DFT results

Formula  Symmetry  experiment  Method  Result
In5Cr3O12  I213  -  r²SCAN+U  electron DOS mass 0.21 mₑ; minimum CB to CB+1 separation ΔE_min around the CBM 1.14 eV; electron effective mass in the lightest direction 0.33 mₑ; heaviest principal electron mass 0.33 mₑ; energy separation to the next conduction band at the CBM 1.26 eV; hole DOS mass 15.23 mₑ
CsCuMgS2  I-4m2  -  r²SCAN+rVV10  lowest optical phonon frequency 65 cm⁻¹; frequency of the highest optical mode at the Γ point (LO–TO splitting included) 398 cm⁻¹; in-phase vibration frequency of Cu and its periodic replicas 101 cm⁻¹
TlBaLaBr6  P-6  -  r²SCAN+rVV10  magnetic moment per atom 0.0 μB per atom
CsRbSnO2  P21/m  -  r²SCAN+rVV10  crystal density 4.75 g cm⁻³; decomposition energy (negative if stable) 22 meV per atom; cohesive energy 3.68 eV atom⁻¹
TiHO  Pmmn  -  rev-vdW-DF2  crystal density 3.38 g cm⁻³; decomposition energy (negative if stable) 230 meV per atom; DOS at the Fermi level 0.52 per eV per atom
CsBiGe2O6  Pm  -  r2SCAN  formation enthalpy -1.7 eV atom⁻¹
LiRhGeO4  Imma  -  r2SCAN  r2SCAN Boltzmann-transport lattice thermal conductivity κl along the best-conducting direction at 300 K 29.48 W/m·K; Λ at κ_cum/κL = 0.5 (r2SCAN phonon BTE, 300 K) 138.5 nm; isotope-pure κph at T = 300 K, averaged over directions (BTE, r2SCAN) 29.47 W/m·K; 4ph scattering rate Γ_4ph normalised by the total rate for heat-carrying modes at 300 K (BTE with r2SCAN force constants) 3 %
Zr2N2ICl  R-3m  -  r²SCAN+rVV10  electron DOS mass 2.88 mₑ; electron effective mass in the lightest direction 0.56 mₑ; energy separation to the next conduction band at the CBM 0.00 eV; hole DOS mass 1.66 mₑ; smallest principal effective mass of holes 0.49 mₑ; splitting between the top two valence bands at the VBM 0.00 eV
LaLuN2  R-3m  -  r²SCAN+rVV10  cell volume per atom 16 Å^3/atom
Sr3(BO3)2  R-3c  -  r²SCAN, averaged at 300 K  ⟨mh*⟩ 2.76 mₑ
Sc2WO6  P-31m  -  DD-r²SCANH with spin-orbit coupling  DD-r²SCANH direct–fundamental gap difference Eg,dir − Eg 0.00 eV
Au2HgSn3  P63/mcm  -  r²SCAN+rVV10, for the best-conducting or the mean polarisation  lowest plasmon energy (best-conducting or mean polarization) 11.32 eV
SiAsCl  Pmn21  -  derived from perturbation theory for the dielectric response (r²SCAN)  difference between the in-plane principal refractive indices 0.208
NiSbAs  Cc  -  r2SCAN  magnetic moment per atom 0.0 μB per atom
LiPb2InS4  C2/m  -  HSE06 with spin-orbit coupling  minimum direct gap minus fundamental gap from HSE06 with spin-orbit coupling 0.26 eV; HSE06 energy gap without minus with spin-orbit interaction 0.11 eV
RaSe  Cmcm  RaSe (Fm-3m): density = 6.43 g/cm³  r²SCAN+rVV10  crystal density 7.01 g cm⁻³; decomposition energy (negative if stable) 97 meV per atom; cohesive energy 4.34 eV atom⁻¹